Computed values

r2SCAN predicts that carbon substituted for silicon near the interface of SiO₂ with the (11̄00) face of 4H-SiC (interface 1, depth 5.8 Å into a-SiO₂, 4 oxygen neighbors) (remark: one site in one model; includes a wider rearrangement of the stack; not converged with the cell's size; its depth differs with its charge; the same calculation in HSE06 missed its lab check) has an effective electron correlation energy, U_eff, of the defect in charge state 0 of 4.02 eV.